Calculations on the band of the antisymmetric Ge-H stretch of GeH2 bonded to two Ge (one mode per cell) at the reacting site after the step Ge2H6(g) → Ge2H5* + H* (at the two atoms of one dimer (bare Si and bare Ge)) on otherwise H-terminated Si(001)-2×1 (supercell cross-section 2.4 nm²) with rev-vdW-DF2 (remark: the product may have lower forms) yield a mean length of the stretching bonds of 1.546 Å. Calculations on the band of the O-H stretch of hydrogen-bonded OH bonded to Si (the lower in wavenumber of 2 such; one mode per cell) at the reacting site after the step O-H* + SiMe3(OMe) → O-SiMe2(OMe)* + CH4 on alpha-cristobalite SiO2 (101) surface carrying 4.9 × 10¹⁴ single silanols/cm² (supercell cross-section 1.6 nm²) with rev-vdW-DF2 (remark: the product may have lower forms) yield a mean length of the stretching bonds of 0.992 Å.